La incorporated on the Ba sublattice (LaBa) in double perovskite Ba2MgMoO6 was studied in r²SCAN with HSE06 band edges (remark: further charges may be stable; Its formation energy is below zero at every Fermi level, so either the crystal takes up this defect in bulk, or a competing phase that would limit it isn't listed), where its (+1/0) defect level above the top of the valence band equals 2.86 eV and its donor ionization energy (+1/0) equals 0.59 eV. Mn incorporated on the Be sublattice (MnBe) in Be2PN3 (space group Cmc21) was studied in r²SCAN with HSE06 band edges, where its unpaired-spin count for q = -3 equals 2. Within r2SCAN, a neutral Te vacancy (VTe) in Al2CTe (space group I-42d) (tellurium chemical potential at its upper limit) is found to have a ΔM_net of 0.0 μ_B. Ba2InTaO6 (space group Fm-3m) was studied in r²SCAN with HSE06 band edges, where its p-type limit of EF − EV equals 1.25 eV and its depth of the n-type pinning level below EC equals 1.81 eV. Within r2SCAN, DyCrB4(100) surface (space group Pbam) (outermost layer B (out of DyCrB2), subsurface B, DyCrB (out of DyCrB2) and B) is found to have an outward displacement of the outermost B atoms relative to the slab centre of -0.31 angstrom. Within r2SCAN, La4Ti3O12(01-12) surface (space group R-3) (outermost layer O, subsurface Ti, from the bulk band edges) is found to have an E_vac − E_CBM of 2.9 eV. A random alloy of Al0.75Mo0.25N (space group P63mc) was studied in HSE06, where its calculated electronic band gap equals 1.1 eV. Hf2Pt2InSb(112) surface (space group I-42d) (outermost layer 2 Hf, subsurface 2 Pt, from the bulk band edges) was studied in HSE06, where its IP equals 3.8 eV.